compound & space group & system & functional & remark & result \\
\hline
IrNiO$_{4}$ & I4$_{1}$md & N at the O position (next to 2 Ir and 1 Ni), site fraction 1/16 & r2SCAN+rVV10 & - & electronic density of states near the Fermi level (within about 0.4 eV) 0.432 states/eV per atom; near-E$_{F}$ spin polarization 18.18 %; net spin magnetic moment per cell 3.247 μB; maximum atom-resolved spin moment 1.049 μB \\
Nb$_{3}$Mo & P4/mmm & neutral missing Mo atom, 32 atoms/cell & HSE12 & - & electronic density of states near the Fermi level (within about 0.4 eV) 0.879 states/eV per atom \\
Ti$_{2}$GeN & R$\bar{3}$m & - & DFT (r2SCAN) & - & electronic density of states near the Fermi level (within about 0.4 eV) 0.649 states/eV per atom \\
Co$_{5}$NiSe$_{8}$ & I$\bar{4}$m2 & neutral O interstitial, 28 atoms/cell & DFT (r2SCAN) & - & electronic density of states near the Fermi level (within about 0.4 eV) 0.551 states/eV per atom \\
ordered Hf$_{0.5}$Ti$_{0.5}$Ge$_{0.25}$Si$_{1.75}$ & C2 & - & vdW-DF3-opt1 & - & electronic density of states near the Fermi level (within about 0.4 eV) 0.356 states/eV per atom \\
MgCo$_{6}$Zn$_{6}$ & C2/m & Au at the Co position (site 1 of 2), site fraction 1/12 & HSE12 & - & electronic density of states near the Fermi level (within about 0.4 eV) 0.199 states/eV per atom; near-E$_{F}$ spin polarization 30.13 %; net spin magnetic moment per cell 19.21 μB; maximum atom-resolved spin moment 1.955 μB \\
L12-ordered Au$_{3}$Cu & - & - & N12-SX & - & electronic density of states near the Fermi level (within about 0.4 eV) 0.235 states/eV per atom \\
Mg$_{2}$Sn$_{5}$ & P4/mbm & - & DFT (r2SCAN) & doubtful & electronic density of states near the Fermi level (within about 0.4 eV) 0.428 states/eV per atom \\
Sr$_{2}$Pd$_{4}$GeBi$_{3}$ & P$\bar{4}$m2 & - & r2SCAN+SOC & - & electronic density of states near the Fermi level (within about 0.4 eV) 0.481 states/eV per atom \\
Pd5CuAs & P4/mmm & neutral Pd-on-Cu antisite, 28-atom cell & hybrid DFT (HSE06) & - & electronic density of states near the Fermi level (within about 0.4 eV) 0.371 states/eV per atom \\
NbNi$_{4}$Al & F$\bar{4}$3m & - & r2SCAN+rVV10 & - & electronic density of states near the Fermi level (within about 0.4 eV) 0.852 states/eV per atom \\
NbNi$_{2}$Al & P6$_{3}$/mmc & neutral missing Al atom, 32 atoms/cell & DFT (LDA) & - & electronic density of states near the Fermi level (within about 0.4 eV) 0.652 states/eV per atom \\